Simulation summary

Compound & Symmetry & System & lab value & Functional & Result \\
\hline
ZnAlAsSe & R3m & at 300 K & - & r2SCAN meta-GGA & phonon frequency below which 50% of the heat is carried for a grain size of 100 nm 77 cm-1; phonon frequency below which 90% of the heat is carried for a grain size of 100 nm 157 cm-1 \\
(VO)2F4·3H2O & #15 & - & - & r2SCAN+U+rVV10 & average self-force constant of V 568 N/m; average self-force constant of O 466 N/m; average self-force constant of H 252 N/m; average self-force constant of F 137 N/m \\
FeSi4P4 & #1 & - & - & r2SCAN meta-GGA & cv at 298 K 0.613 kJ/(kg K) \\
cinnabar-type HgSe & P3221 & - & HgSe (F-43m): refractive index 3.46 (at 589 nm) & r2SCAN meta-GGA & refractive index n⊥ for polarisation normal to c 3.049; nc 3.430 \\